r2SCAN gives a (01-12) slab of Sr3IrO6 in R-3, No. 148 (outermost layer Sr, subsurface 2 O, Sr and 2 O) an outer atoms move out from slab middle (Sr) of -0.57 Å.
r2SCAN gives the (001) surface of CaP4 in P21/c (ending in half a plane of Ca over P) an outer atoms move out from slab middle (Ca) of -0.79 Å.
r2SCAN+rVV10 predicts that a (20-1) slab of C6H2Cl3OTl in C2/c, No. 15 (outermost layer HCl (out of TlHOCl), subsurface C, C, Cl (out of HCl), C, C, H (out of HCl), C, C, TlO (out of TlHOCl) and Cl) has an outer atoms move out from slab middle (Cl) of 0.07 Å and an outer atoms move out from slab middle (H) of -0.02 Å.
r2SCAN gives the (111) surface of AgF in Pm-3m (ending in half a plane of Ag over F) an outer atoms move out from slab middle (Ag) of -0.25 Å.
r2SCAN+rVV10 predicts that the (010) surface of Ba3Zn2As4 in C2/m (ending in Ba3Zn2As4 over Ba3Zn2As4) has an outer atoms move out from slab middle (Zn) of -0.23 Å and an outer atoms move out from slab middle (As) of 0.02 Å.
r2SCAN gives the (100) surface of Cs2CrO4 in Pnma (ending in Cs over O) an outer atoms move out from slab middle (Cs) of -0.26 Å.
r2SCAN+rVV10 predicts that a (10-1) slab of PbSe3 in P21/m, No. 11 (outermost layer Se, subsurface Se and Pb) has an outer atoms move out from slab middle (Se) of 0.02 Å.
r2SCAN gives a (001) slab of Ruddlesden-Popper Sr3Fe2O7 (outermost layer O, subsurface Sr) an outer atoms move out from slab middle (O) of -0.03 Å.
r2SCAN gives the (0001) surface of ilmenite-type ZnTiO3 in R-3 (ending in Zn over 3 O) an outer atoms move out from slab middle (Zn) of -0.59 Å.
r2SCAN gives a (10-11) slab of CaNi4B in P6/mmm, No. 191 (outermost layer a half-occupied layer of Ca, subsurface Ni) an outer atoms move out from slab middle (Ca) of 0.15 Å.
r2SCAN+rVV10 predicts that a (10-1) slab of Sr6Bi2AsP in P21/c, No. 14 (outermost layer 2 Sr, subsurface Sr) has an outer atoms move out from slab middle (Sr) of -0.37 Å.
r2SCAN gives the (110) surface of NdNbO4 in C2/c (ending in NdO over O) an outer atoms move out from slab middle (O) of 0.17 Å and an outer atoms move out from slab middle (Nd) of -0.28 Å.